Calculated properties

* amorphous SiO2 with 4.1 OH per nm², band of the Si-O stretch of OH bonded to Si (mixed with the bend of OH bonded to Si; motion of the slab's own bonds; the higher in wavenumber of 2 such; one mode per cell) at the reacting site before the step O-H* + SiMe3(OEt) → O-SiMe2(OEt)* + CH4, 1.5 nm² cell: PBEsol (remark: one small patch, and a learned potential made the glass) bond length averaged over the stretching bonds 1.602 Å